HSE run on InGa₃Sb₄ [P4̄3m], Sb 3d5/2 core-level photoemission finished: VBM-referenced binding energy (BE) = 524.93 eV
r²SCAN run on calcium pyrovanadate (Ca₂V₂O₇) [P1̄], V 2p core-level photoemission, reference: vanadium, in space group 229 finished: VBM-referenced binding energy (BE) = 514.38 eV, core-level binding energy shift = 2.28 eV, initial-state component of the XPS chemical shift = 0.20 eV, screening correction to the initial-state core-level shift = 2.08 eV
HSE run on C16H12CoN2O6 [P21/c], C 1s core level finished: VBM-referenced binding energy (BE) = 282.93 eV
HSE run on LaY₇O₁₂ [C2/c], O 1s core-level photoemission finished: VBM-referenced binding energy (BE) = 525.99 eV
HSE run on Ba₄Zr₃TiO₁₂ [I4mm], Ba 3d5/2 core-level photoemission finished: VBM-referenced binding energy (BE) = 773.14 eV
HSE run on BaTeF₆ [Fdd2], Ba 3d5/2 core-level photoemission finished: VBM-referenced binding energy (BE) = 772.43 eV
r²SCAN run on double perovskite BYNO, Ba 3d core-level photoemission, reference: barium, in space group 229 finished: VBM-referenced binding energy (BE) = 778.38 eV, core-level binding energy shift = -2.12 eV, initial-state component of the XPS chemical shift = -3.94 eV, screening correction to the initial-state core-level shift = 1.82 eV
r²SCAN run on tetragonal LaVO4 [I41/amd], O 1s core level, reference: IrO2, in space group 136 finished: VBM-referenced binding energy (BE) = 527.70 eV, core-level binding energy shift = -2.30 eV, initial-state component of the XPS chemical shift = -3.63 eV, screening correction to the initial-state core-level shift = 1.33 eV
HSE run on Ba2SrWO6 [R-3], O 1s core level finished: VBM-referenced binding energy (BE) = 526.12 eV
HSE run on BiMnVO₅ [P1̄], Bi 4f7/2 core-level photoemission finished: VBM-referenced binding energy (BE) = 156.21 eV
r²SCAN run on InGaN₂ [Pmc2₁], In 3d core-level photoemission, reference: indium, in space group 139 finished: VBM-referenced binding energy (BE) = 443.12 eV, core-level binding energy shift = -0.78 eV, initial-state component of the XPS chemical shift = -1.91 eV, screening correction to the initial-state core-level shift = 1.13 eV
r²SCAN run on In8As7P [F-43m], As 3d core level, reference: arsenic, in space group 166 finished: VBM-referenced binding energy (BE) = 40.14 eV, core-level binding energy shift = -1.56 eV, initial-state component of the XPS chemical shift = -1.73 eV, screening correction to the initial-state core-level shift = 0.18 eV
HSE run on weberite-type La₃TaO₇, La 3d5/2 core-level photoemission finished: VBM-referenced binding energy (BE) = 826.83 eV
r²SCAN run on Zn₄InGaO₇ [P6₃/mmc], Zn 2p core-level photoemission, reference: zinc, in space group 194 finished: VBM-referenced binding energy (BE) = 1019.74 eV, core-level binding energy shift = -2.06 eV, initial-state component of the XPS chemical shift = -4.18 eV, screening correction to the initial-state core-level shift = 2.12 eV
r²SCAN run on AgAlS2 [P3m1], Al 2p core level, reference: aluminium, in space group 225 finished: VBM-referenced binding energy (BE) = 73.12 eV, core-level binding energy shift = 0.42 eV, initial-state component of the XPS chemical shift = -0.54 eV, screening correction to the initial-state core-level shift = 0.97 eV
r²SCAN run on ZrP₂S₆ [P4₂/m], S 2p core-level photoemission, reference: 2H-TaS2, in space group 194 finished: VBM-referenced binding energy (BE) = 161.10 eV, core-level binding energy shift = 0.29 eV, initial-state component of the XPS chemical shift = -0.44 eV, screening correction to the initial-state core-level shift = 0.73 eV